Calculated properties

rev-vdW-DF2 run on AlH(CH₃)₂ adsorbed on the Al/Ni-terminated (110) surface of NiAl at an acetylacetonate precoverage of 2.4 nm⁻², 1.64 nm² cell, acac: acetylacetonate (remark: an adsorbed state may be short-lived) finished: minimum adsorbate–surface Al–Ni distance = 2.52 Å, shortest adsorbate-surface Al-Al bond length = 2.84 Å, minimum adsorbate–surface H–Ni distance = 1.53 Å, Al–C bond length in the adsorbate = 2.01 Å, Al–H bond length in the adsorbate = 1.91 Å